| Formula | Space group | System | Functional | Remark | Result |
|---|---|---|---|---|---|
| monoclinic Sn$_4$V$_6$Zr | #12 | neutral N interstitial ($\mathrm{N_{i}}$), 33-atom supercell, elemental reference states | HSE06 | doubtful: it includes the strain energy of another functional's geometry | E$_f$ -1.92 eV |
| (010)-oriented monoclinic Zn$_2$Fr$_2$Te$_3$ surface | #12 | 4.5 Å thick | HSE12s | doubtful: the cells may differ in a second way, such as a distortion that only some of them made, so their differences needn't come from the stated change | VBM depth below vacuum 4.78 eV |
| monoclinic Ag$_{11}$NaSb$_4$O$_{16}$ | #3 | - | r2SCAN | - | formation energy -0.86 eV atom⁻¹ |
| triclinic TiCuO$_3$ | #2 | substitutional F impurity at the O site (FO) (site 3 of 3), substitution level 1/18 | HSE06 | - | calculated gap between the highest occupied and lowest unoccupied levels 0.262 eV; total spin magnetic moment of the cell 1 μ_B; max. atomic spin moment m$_s$ 0.743 μ_B |
| Ba2TiRuO6 | Cmmm | K substituting for Ba, 1 in 6 | HSE06 | doubtful: the cells may be in different spin or electronic states, so their differences needn't come from the stated change | density of states within about 0.4 eV of the Fermi energy 0.053 states/eV per atom |
| rhombohedral SnGe$_6$Si | #146 | neutral Sn monovacancy (VSn), 32-atom supercell, elemental reference states | LAK | doubtful: it includes the strain energy of another functional's geometry | E$_f$ 1.35 eV |
| cubic Y$_2$O$_3$ | #206 | substitutional Ta impurity at the Y site (TaY) (site 1 of 2), substitution level 1/16 | MACE-MPA-0+D3(BJ) (machine-learned potential) | - | substitution energy E$_{sub}$ 2.65 eV |
| tetragonal Hg$_2$Cd$_2$MgSe$_5$ | #119 | - | r2SCAN | - | electron band mass 0.07 m₀ |
| Rb | I4/mmm | (001) surface, 21.3 Å film | WC | - | density of states within about 0.2 eV of the Fermi energy 0.837 states/eV per atom |
| orthorhombic GaInNAs | #25 | neutral Ga monovacancy (VGa), 32-atom simulation cell | HSE12s | - | density of states within about 0.4 eV of the Fermi energy 0.137 states/eV per atom |
| YNi4As2 | P42/mnm | neutral Y vacancy, 28-atom cell | BEEF-vdW | - | density of states within about 0.4 eV of the Fermi energy 0.802 states/eV per atom |
| (010)-oriented monoclinic Zn$_2$Pb$_3$S$_5$ surface | #12 | 4.1 Å thick | vdW-DF2 | - | electron affinity χ 3.99 eV |
| L21 InAg$_2$Sc | - | substitutional Cu impurity at the Ag site (CuAg), substitution level 1/16 | PBEsol | - | substitution energy E$_{sub}$ 0.15 eV |
| Ni$_3$Fe$_7$ | - | thin film exposing the (100) face, thickness ≈ 13 Å, indexed as {110} in the underlying cubic cell, Co substituted for the outermost Fe | BLYP | - | work function 3.84 eV |
| Pb2Sn2HgS5 | Cm | (010) surface, 8.3 Å film | HSE06 | - | calculated smallest valence-to-conduction band gap at the same k-point 1.990 eV |
| monoclinic TiZr$_2$S$_6$ | #12 | two-dimensional structure, 2L | vdW-DF-cx | - | electron affinity χ 5.72 eV |
| trigonal ZrHf$_2$S$_2$Se$_4$ | #164 | substitutional Ta impurity at the Zr site (TaZr), substitution level 1/4 | HLE17 | doubtful | total spin magnetic moment of the cell 1 μ_B; max. atomic spin moment m$_s$ 0.586 μ_B |
| (110)-oriented tetragonal ULaAs$_2$ surface | #123 | 11.8 Å thick | PBEsol+D3(BJ) | doubtful: it includes the strain energy of another functional's geometry | surface energy per unit area 1.28 J m-2 |
| (110)-oriented tetragonal In$_2$AuSc$_3$ surface | #123 | 9.4 Å thick | PBEsol | doubtful | density of states within about 0.2 eV of the Fermi energy 0.959 states/eV per atom |
| tetragonal WFeO$_4$Cl | #129 | neutral W monovacancy (VW), 28-atom simulation cell | r²SCAN+rVV10 | not the ground state | average outward relaxation of the first-neighbor shell around the defect 0.363 Å; greatest distance moved by any host atom 0.364 Å |
| SnSiO4 | F-43m | - | PBEsol+D3(BJ) | doubtful: it includes the strain energy of another functional's geometry | energy relative to the composition-weighted average of SiO$_2$ and SnO$_2$ in their Fd$\bar{3}$m forms 20.25 meV atom⁻¹ |
| cubic Co$_7$Ti$_4$Ge$_6$ | #229 | neutral O interstitial ($\mathrm{O_{i}}$), 34-atom supercell, elemental reference states | MS1 | doubtful: it includes the strain energy of another functional's geometry | E$_f$ -0.55 eV |
| tetragonal Pt$_3$ZrMg$_2$ | #123 | - | r2SCAN | - | a 3.077 Å; c-axis length 10.43 Å |
| monoclinic AlIn$_4$N$_5$ | #8 | neutral N monovacancy (VN) (site 4 of 5), 30-atom supercell, elemental reference states | PET-OMAD-S (machine-learned potential) | - | E$_f$ 0.97 eV |
| Ta3Ag2 | I4/mmm | (110) surface, 7.1 Å film | PBEsol | - | density of states within about 0.2 eV of the Fermi energy 0.705 states/eV per atom |
| monoclinic AgSr$_2$ | #12 | - | PBEsol | - | a 14.01 Å; b lattice parameter 4.292 Å; c-axis length 9.356 Å; crystallographic density D$_x$ 4.168 g/cm3; mean NN distance 3.134 Å; conventional-cell β 126.7 deg |
| trigonal SnAg$_7$Au$_3$ | #156 | neutral O interstitial ($\mathrm{O_{i}}$), 33-atom simulation cell | r2SCAN | - | density of states within about 0.4 eV of the Fermi energy 0.272 states/eV per atom |
| ScZrN | P3m1 | P substituting for N, 1 in 9 | SevenNet-0 (machine-learned potential) | - | substitution energy E$_{sub}$ 1.95 eV |
| Rb2Cu2HfTe4 | C2/m | As substituting for Te (3-fold site), 12.5% As | LDA | doubtful | density of states within about 0.4 eV of the Fermi energy 0.235 states/eV per atom |
| tetragonal Al$_2$CuTa | #123 | neutral Al antisite on the Cu site (AlCu), 32-atom simulation cell | HSE06 | - | density of states within about 0.4 eV of the Fermi energy 0.220 states/eV per atom |
| rhombohedral Ga$_2$Ta$_5$C$_3$ | #166 | - | r2SCAN | - | density of states within about 0.4 eV of the Fermi energy 0.251 states/eV per atom |
| hexagonal Y$_2$MgN | #194 | substitutional Co impurity at the Mg site (CoMg), substitution level 1/8 | HSEsol | - | density of states within about 0.4 eV of the Fermi energy 0.530 states/eV per atom; spin polarisation near the Fermi level -7.41 %; total spin magnetic moment of the cell 7.793 μ_B; max. atomic spin moment m$_s$ 1.986 μ_B |